A Ga atom (neighbours O at 1.83, 1.83 and 1.88 Å; nearest metal Ga at 2.64 Å; 4.57 Å from the defect) with the most spin in its sphere at an O vacancy holding one H (charge 0; as H on metal; the missing O was bonded to 1 In and 2 Ga; nearest metals Ga at 1.6 Å, In at 2.1 Å, Ga at 2.4 Å, In at 3.5 Å and Zn at 3.5 Å) in a-InGaZnO4 at a low density of 5.53 g/cm³ was studied in HSE06 on r²SCAN geometries (remark: a learned potential made the glass; this form is never the stable one in HSE06), where its local s spin magnetization inside the PAW sphere equals 0.073 electrons, its atomic p spin population (PAW sphere) equals 0.096 electrons and its d spin density integrated over the atom's PAW sphere equals 0.012 electrons.